PBEsol, quasi-harmonic to first order predicts that SmB2C2 (P4/mbm) has a direction-averaged linear CTE at 300 K from PBEsol of 5.8 ppm/°C, an a-axis thermal expansion coefficient at 300 K (PBEsol) of 1.3 ppm/°C, an α$_b$ (300 K, PBEsol) of 1.3 ppm/°C and a PBEsol linear thermal expansion coefficient along the c axis at 300 K of 14.9 ppm/°C.
r2SCAN+rVV10 predicts that neodymium platinum oxide (NdPt$_2$O$_4$) (P4$_2$/mmc, tetragonal) has a formation enthalpy of -1.7 eV per atom.